Computed values

1. rhombohedral intermetallic Y₂MnRu₃ (space group #166): r2SCAN meta-GGA magnetic moment 0.40 Bohr magnetons per atom
2. hexagonal intermetallic CoIr₂ (space group #189): r2SCAN meta-GGA magnetic moment 0.00 Bohr magnetons per atom